monoclinic Au₂BaAs₂ in P2₁/m, no. 11 by PET-OMat-S (machine-learned potential) -> average volume per atom 23.8 Å3/atom
tetragonal InCd₄Ba₂Si₃ in P4̄m2, no. 115 by HSE06 -> average volume per atom 25.3 Å3/atom
tetragonal In₅MnLa in P4/mmm, no. 123 by WC (remark: doubtful: it includes the strain energy of another functional's geometry) -> formation enthalpy -0.23 eV atom⁻¹
BaSrCaLaTe4 in P2/m by r²SCAN -> density of states N(E) averaged over approximately E_F ± 0.2 eV 0.342 states/eV per atom, Hill shear modulus 23.16 GPa, VRH Young's modulus 58.21 GPa, Hill-averaged Poisson ratio 0.257, longitudinal wave speed c_L in a polycrystal 3.694 km s⁻¹, transverse acoustic velocity v_T in polycrystalline form 2.113 km s⁻¹